DFT results

## interstitial F atom in the vicinity of the a-Al2O3/a-InGaZnO4 interface, distance to interface 1 = 0.2 Å, in a-Al2O3, CN(Al) = 2 at q = +1, CN(Al) = 3 at q = -1
DFT-HSE06 results
remark: one site in one model; includes a wider rearrangement of the stack; involves a charge at which the stack's own anions bond to each other; the defect moves or rebonds away from this site; this method missed its lab check
U_eff (q = 0): -0.76 eV

## single Rh atom adsorbed at an A-type, square-microfaceted step of Al(111)
r²SCAN+rVV10 results
remark: this method missed its lab check on metal adatoms; the adatom is metastable, as it's lower once it enters or rearranges the surface
step-foot adsorption energy, E_ads = E(slab+atom) − E(slab) − E(atom): -6.830 eV